DFT results

Crystal  System  Functional  Result
gas-phase ligand exchange Cu(dmap)2 + SiH2Cl2 → Cu(dmap)Cl + SiH2ClOCH(CH2N(CH3)2)(CH3)  dmap: 1-dimethylamino-2-propoxide  ωB97X-D3(BJ)  Cu-Cl distance (new bond in the first product) 2.14 Å; Cu-Cl Mayer bond order (new bond in the first product) 0.95; Hirshfeld charge on the Cu in the first product 0.57 e
gaseous CuCl(thf)⁻  doublet, in loosely held pieces, anion of: chloro(tetrahydrofuran)copper  ωB97X-D3(BJ)  Cu-Cl distance 2.224 Å; Cu-O distance 5.449 Å
gaseous CuCl(OH2)  name: aquachlorocopper  ωB97X-D3(BJ)  Cu-Cl distance 2.082 Å; Cu-O distance 1.969 Å; Cl-Cu-O angle 179 degrees
gaseous CuCl(NMe3)⁺  doublet, cation of: chloro(trimethylamine)copper  ωB97X-D3(BJ)  Cu-Cl distance 2.044 Å; Cu-N distance 1.917 Å; Cl-Cu-N angle 149 degrees
CuCl + SiH2I2 → CuI + SiH2ClI ligand-exchange transition state in the gas phase  singlet PES  ωB97X-D3(BJ)  Cu-Cl distance (breaking bond) 2.10 Å; Cu-Cl Mayer bond order (breaking bond) 0.84; Si-I distance (breaking bond) 3.50 Å; Si-I Mayer bond order (breaking bond) 0.17; Cu-I distance (forming bond) 2.35 Å; Cu-I Mayer bond order (forming bond) 1.02
gaseous CuCl(py)  py: pyridine  PBE0-D3(BJ)  Cu-Cl distance (centre to ligand) 2.061 Å; Cu-N distance (centre to ligand) 1.881 Å; intrinsic atomic orbital charge on the central Cu 0.55 e; Bader charge on the central Cu 0.53 e